The reaction Hf(NMe2)4 → C8H23HfN4* + H* (by C-H scission; Hf(NMe2)4 = tetrakis(dimethylamido)hafnium) at a full inhibitor layer of butylamine (bound by BuNH2 → C4H10N* + ½ H2; 2.5 per nm²) on bare (0001) face of ruthenium (1.57 nm² surface unit cell, gas-phase pressure of 10 Pa) was studied in transition-state theory on r²SCAN+rVV10 (remark: not checked against measurements; assumes that the H is carried off; with estimated vibrations), where its log10 of the net rate per site in s⁻¹ at 150 °C, ignoring competing reactions equals -6.8, its log10 of the net rate per site in s⁻¹ at 250 °C, ignoring competing reactions equals -6.8 and its log10 of the net rate per site in s⁻¹ at 350 °C, ignoring competing reactions equals -6.7.
Within transition-state theory on rev-vdW-DF2//r²SCAN+rVV10, the reaction AcOH → OAc* + H* (by O-H scission; AcOH = acetic acid) on wurtzite CoO(0001) with 5.7 bridging OH per nm² (a model of native cobalt oxide) (1.40 nm² surface unit cell, gas-phase pressure of 10 Pa) (remark: this method missed its lab check on sticking probabilities; no saddle was found; the product can fall back, so it assumes a further step that takes 1 s; this method nearly closes the oxide's gap) is found to have a log10 of the net rate per site in s⁻¹ at 150 °C, ignoring competing reactions of 4.4, a log10 of the net rate per site in s⁻¹ at 250 °C, ignoring competing reactions of 1.5, a log10 of the net rate per site in s⁻¹ at 350 °C, ignoring competing reactions of -0.9 and a log10 of the net rate per site in s⁻¹ at 450 °C, ignoring competing reactions of -2.5.
Within transition-state theory on optB88-vdW//r²SCAN+rVV10, the reaction [O]* + MoCl5 → Cl* + [O]MoCl4 at a full inhibitor layer of CF3COOH (bound by CF3COOH → C2OF3* + O* + ½ H2; 3.9 per nm²) on bare (110) face of molybdenum (1.54 nm² surface unit cell, gas-phase pressure of 10 Pa) (remark: not checked against measurements; with estimated vibrations) is found to have a log10 of the net rate per site in s⁻¹ at 250 °C, ignoring competing reactions of -0.3, a log10 of the net rate per site in s⁻¹ at 400 °C, ignoring competing reactions of -0.4 and a log10 of the net rate per site in s⁻¹ at 550 °C, ignoring competing reactions of -0.5.
Within transition-state theory on r²SCAN+rVV10, the reaction [CH3S]* + MoCl5 → Cl* + [CH3S]MoCl4 at a full inhibitor layer of methanethiol (bound by MeSH + OH* → CH3S* + H2O; 4.5 per nm²), less one molecule per cell, on amorphous Al2O3 with 7.2 OH per nm² (1.11 nm² cell, gas at 10 Pa) (remark: not checked against measurements; an unconfirmed saddle; one patch of a glass that a learned potential made; the slab has a lower form; with estimated vibrations) is found to have a log10 of the net rate per site in s⁻¹ at 250 °C, ignoring competing reactions of 4.1, a log10 of the net rate per site in s⁻¹ at 400 °C, ignoring competing reactions of 4.1 and a log10 of the net rate per site in s⁻¹ at 550 °C, ignoring competing reactions of 4.0.
The reaction [C4H9S]* + HfCl4 → Cl* + [C4H9S]HfCl3 at a full inhibitor layer of butanethiol (bound by BuSH → C4H9S* + H*; 0.7 per nm²) on dried a-SiO$_{2}$ substrate with strained Si exposed at the surface and free OH at 1.4 groups/nm² (1.45 nm² surface unit cell, gas-phase pressure of 10 Pa) was studied in transition-state theory on ωB97M-V//r²SCAN+rVV10 (remark: not checked against measurements; one patch of a glass that a learned potential made; the slab has a lower form; with estimated vibrations), where its log10 of the net rate per site in s⁻¹ at 150 °C, ignoring competing reactions equals -7.8, its log10 of the net rate per site in s⁻¹ at 250 °C, ignoring competing reactions equals -6.0 and its log10 of the net rate per site in s⁻¹ at 350 °C, ignoring competing reactions equals -5.1.
The reaction [C5H7O2]* + Ru(EtCp)2 → EtCp* + [C5H7O2]Ru(EtCp)* (Ru(EtCp)2 = bis(ethylcyclopentadienyl)ruthenium) at a full inhibitor layer of acetylacetone (enol) (bound by Hacac + OH* → C5H7O2* + H2O; 3.1 per nm²), less one molecule per cell, on amorphous Ta2O5 with 4.7 OH per nm² (1.27 nm² cell, gas at 10 Pa) was studied in transition-state theory on HSE06-D3(BJ)//r²SCAN+rVV10 (remark: not checked against measurements; a lower path may exist; from a constrained structure, not a true saddle; one patch of a glass that a learned potential made; the constraint may raise the top; the product can fall back, so it assumes a further step that takes 1 s; the slab has a lower form; with estimated vibrations), where its log10 of the net rate per site in s⁻¹ at 150 °C, ignoring competing reactions equals -43.8, its log10 of the net rate per site in s⁻¹ at 250 °C, ignoring competing reactions equals -35.9 and its log10 of the net rate per site in s⁻¹ at 350 °C, ignoring competing reactions equals -31.9.
Within transition-state theory on r²SCAN+rVV10, the reaction triazole → C2H2N3* + H* (by N-H scission, with the H going to the surface's N; triazole = 1,2,4-triazole) on clean TiN(100) surface (1.16 nm² surface unit cell, gas-phase pressure of 10 Pa) (remark: this method missed its lab check on sticking probabilities; the product can fall back, so it assumes a further step that takes 1 s) is found to have a log10 of the net rate per site in s⁻¹ at 150 °C, ignoring competing reactions of 2.6, a log10 of the net rate per site in s⁻¹ at 250 °C, ignoring competing reactions of -0.1, a log10 of the net rate per site in s⁻¹ at 350 °C, ignoring competing reactions of -2.2 and a log10 of the net rate per site in s⁻¹ at 450 °C, ignoring competing reactions of -3.7.
Within transition-state theory on r²SCAN+rVV10, the reaction O-H* + Hf(NEtMe)4 → O-Hf(NEtMe)3* + HNEtMe (Hf(NEtMe)4 = tetrakis(ethylmethylamido)hafnium) at a full inhibitor layer of aniline (bound by aniline + OH* → C6H6N* + H2O; 4.2 per nm²), less one molecule per cell, on amorphous HfO$_{2}$ surface bearing 6.7 OH groups per nm² (1.19 nm² surface unit cell, gas-phase pressure of 10 Pa) (remark: not checked against measurements; a surface atom is drawn up, over an unknown barrier; an unconfirmed saddle; crowded by its periodic images; one patch of a glass that a learned potential made; with estimated vibrations) is found to have a log10 of the net rate per site in s⁻¹ at 150 °C, ignoring competing reactions of -10.8, a log10 of the net rate per site in s⁻¹ at 250 °C, ignoring competing reactions of -9.5 and a log10 of the net rate per site in s⁻¹ at 350 °C, ignoring competing reactions of -8.6.